When F<sub>i</sub>–V<sub>Ge</sub> in diamond-cubic Ge (at the measured lattice, charge 0, spin 1/2, about Cs symmetry, nucleus: Ge with 4 Ge at 2.44 to 2.47 Å, 6.08 Å from the atom with the most spin, mean of 2 alike) is calculated with r²SCAN on HSE06 geometries (remark: sensitive to the k-mesh; the isotropic part lacks core polarization), the isotropic component of the germanium-73 hyperfine tensor is -16.5 MHz and the anisotropic ⁷³Ge hyperfine coupling constant b (A∥ = a + 2b) is -0.72 MHz.